DFT results

| Crystal | Space group | Method | Density of states within about 0.2 eV of the Fermi level [states/eV per atom] |
|---|---|---|---|
| IrTi | Pnma | HSE06 | 0.704 |